Computed values

compound; case; functional; shortest Mo-Mo bond distance [Å]; maximum Mo–Mo bond length [Å]; length of the Mo-N bond to the adsorbed species [Å]; length of the Mo-C bond to the adsorbed species [Å]; length of the Mo-Co bond to the adsorbed species [Å]
clean Mo(110); "surface Mo atom (bonded to 10 Mo, and to N, C and Co of the adsorbate; 0.2 Å above the adsorbate-free surface's top heavy atom; one of 2 alike) beside intact adsorbed Co(CO)3(NO), at a coverage of 0.89/nm²"; r2SCAN+rVV10; 2.70; 3.24; 2.18; 2.28; 2.62